First-principles data

Ra2ScWO6 (Fm-3m, no. 225), neutral W_Sc, relative to the pure elements, supercell of 40 atoms
functional: PET-MAD-S 1.6 (machine-learned potential)
formation energy: 5.89 eV

Ta3NbP4 (Imm2), neutral P vacancy (next to 2 Nb and 4 Ta), 32-atom cell, from the pure elements
functional: MACE-MPA-0 (machine-learned potential)
formation energy: 3.28 eV

Fr2NaInBr6 (Fm-3m), neutral Fr vacancy, 30-atom cell, from the pure elements
functional: PBEsol
formation energy: 4.91 eV

Ti8Al4C3N (P2/m), neutral N interstitial, 32-atom cell, from the pure elements
functional: SCAN+rVV10
remark: doubtful: it includes the strain energy of another functional's geometry
formation energy: -1.60 eV

ordered SnPtS1.5Se2.5 (P3m1, no. 156), neutral Sn_i, relative to the pure elements, supercell of 48 atoms
functional: vdW-DF-cx
remark: doubtful: it includes the strain energy of another functional's geometry
formation energy: 0.40 eV

YPdGa2Al4 (P4/mmm, no. 123), neutral Y_i, relative to the pure elements, supercell of 32 atoms
functional: r²SCAN
formation energy: 2.77 eV

Cd2Zn4SeTe5 (P3m1, no. 156), neutral V_Cd (site 1 of 2), relative to the pure elements, supercell of 36 atoms
functional: r²SCAN
formation energy: 2.29 eV

La2NiS (Cmcm, no. 63), neutral S_i, relative to the pure elements, supercell of 32 atoms
functional: rev-vdW-DF2
remark: doubtful: it includes the strain energy of another functional's geometry
formation energy: -2.75 eV

La2CuZn4Al3 (P-4m2, no. 115), neutral La_Zn (site 3 of 3), relative to the pure elements, supercell of 30 atoms
functional: MACE-MPA-0 (machine-learned potential)
formation energy: 1.25 eV

CaCu6Al6 (C2/m, no. 12), neutral Al_Cu (site 1 of 2), relative to the pure elements, supercell of 26 atoms
functional: OFR2
remark: doubtful: it includes the strain energy of another functional's geometry
formation energy: -0.01 eV

In4Al2P5Sb (P1, no. 1), neutral V_In (site 3 of 4), relative to the pure elements, supercell of 48 atoms
functional: PBEsol
remark: doubtful
formation energy: 3.93 eV

Nb5Ru3 (P4/mmm, no. 123), neutral Nb_Ru (site 2 of 2), in the ruthenium-rich limit, using a cell of 32 atoms
functional: SevenNet-0 (machine-learned potential)
formation energy: 0.45 eV